First-principles data

formula & space group & case & theory & remark & result & lab value \\
\hline
tetragonal tungsten trioxide & P4/ncc & (001) plane strained biaxially by +2%, remaining dimensions unchanged & r2SCAN+rVV10 & - & theoretical electronic band gap 0.91 eV & unstrained WO3 (P21/c): band gap 2.7 eV \\
Rh$_2$SrAs$_2$ & P3$_2$21 & - & GGA-PBEsol & - & frequency of the lowest Γ-point optical mode (negative values denote imaginary frequencies) 82.42 cm⁻¹ & - \\
Bi$_2$LaO$_4$Br & P4/mmm & +0.8% [100] uniaxial strain & GGA-PBEsol & - & strain energy per atom 0.418 meV per atom; σ (uniaxial, tension positive) 0.931 GPa & - \\
B19 RhMo & - & [100], [001] shear strain component = +4.5% & GGA-PBEsol & - & theoretical electronic band gap 0.00 eV & unstrained RhMo (phase not stated): band gap 0 eV (a metal, no gap) \\
Zn$_3$Rh$_6$NbHf$_2$ & Immm & - & HSE & - & theoretical electronic band gap 0.00 eV & - \\
rubidium phosphide (Rb$_3$P) & P6$_3$/mmc & - & SCAN & - & E$_f$ -0.27 eV/atom & - \\
AgHfPd & P4/nmm & - & r²SCAN & - & E$_f$ -0.41 eV/atom & - \\
Pt$_9$NiMn$_2$ & P$\bar{3}$m1 & (0001) plane strained biaxially by +2.4%, remaining dimensions unchanged & r²SCAN & - & theoretical electronic band gap 0.00 eV & - \\
Zn$_2$Sc & P$\bar{6}$2m & - & HSE & - & mean density of states in a window of roughly ±0.2 eV centred on E$_F$ 0.324 states/eV per atom & - \\
SnRb$_2$F$_2$Cl$_4$ & C2/m & - & PET-MAD-S 1.6 (machine-learned potential) & - & E$_f$ -2.15 eV/atom & - \\
GaAlSe2 & Pnma & - & GGA-PBEsol & - & direction-averaged hole mass m$_h$ (harmonic mean) 0.660 mₑ; VRH shear modulus G 21.75 GPa; E$_{VRH}$ 54.35 GPa; Poisson's ratio (Voigt–Reuss–Hill average) 0.250; polycrystalline longitudinal sound velocity 3.788 km s⁻¹ & - \\
HfSiC$_2$ & Cm & - & GLLB-SC & - & theoretical electronic band gap 2.00 eV & - \\
BaSrCaB2O6 & Cm & - & r²SCAN & - & E$_f$ -3.10 eV/atom & - \\
Ba3SrTa2O9 & P-3m1 & +2% biaxial strain in the (0001) plane & r²SCAN & without LO-TO splitting & highest-frequency Γ mode without LO–TO splitting 825 cm⁻¹ & - \\
PtZrHfSe$_6$ & P3m1 & [11$\bar{2}$0], [1$\bar{1}$00] shear strain component = +2.25% & r2SCAN+D3(BJ) & - & average nearest-neighbour interatomic distance 2.612 angstrom; minimum distance from Zr to its nearest neighbors 2.672 angstrom; distance from zirconium to the furthest atom in its first coordination sphere 2.692 angstrom & - \\
BaFe2C2 & I4/mmm & +3% biaxial strain in the (001) plane & r²SCAN & - & mean density of states in a window of roughly ±0.2 eV centred on E$_F$ 0.488 states/eV per atom; strain energy per atom 25.75 meV per atom; average in-plane stress (σ$_{xx}$ + σ$_{yy}$)/2 (tensile > 0) 9.809 GPa & - \\